DFT results

Q: What does DFT-HSE06 give for a single Si vacancy in the near-interface region of Si2N2O on (001)-oriented Si (5.2 Å into the Si from interface 1, at a site bonded to 4 Si) (remark: one site in one model; a nearby site is lower; a lower state of another sort isn't counted; this method missed its lab check)?
A: The defect level for the vertical transition from charge 0 to -1, measured from the silicon valence band edge is 1.24 eV, the E_relax after vertical transition (0 → -1) is 0.27 eV, the defect level for the vertical transition from charge -1 to 0, measured from the silicon valence band edge is 0.70 eV, the E_relax after vertical transition (-1 → 0) is 0.27 eV and the mass-weighted distortion ΔQ (0/-1) is 3.2 amu^½ Å.

Q: What does DFT-HSE06 give for the C interstitial near the SiO2/Si(001) interface (model 2) (1.3 Å into the Si from interface 1, bonded to 3 Si at charge +1, bonded to 3 Si at charge -2) (remark: one site in one model; one charge is only metastable; its rebonding leaves an atom further out short of a bond; this method missed its lab check; includes rebonding)?
A: The defect level for the vertical transition from charge -2 to -1, measured from the silicon valence band edge is 1.16 eV, the E_relax after vertical transition (-2 → -1) is 0.30 eV and the mass-weighted distortion ΔQ (-1/-2) is 4.7 amu^½ Å.

Task: estimate the DFT-HSE06 result for a single Si vacancy in the near-interface region of Si4O5N2 on (001)-oriented Si (3.3 Å into the Si from interface 2, at a site bonded to 4 Si) (remark: one site in one model; a metastable level; includes a wider rearrangement of the stack; the carrier is trapped on other atoms nearby; its rebonding leaves an atom further out short of a bond; not converged with the cell's size; a broken-symmetry spin state; this method missed its lab check; includes rebonding).
Answer: defect level for the vertical transition from charge -2 to -1, measured from the silicon valence band edge 0.67 eV, E_relax after vertical transition (-2 → -1) 0.45 eV and mass-weighted distortion ΔQ (-1/-2) 16.1 amu^½ Å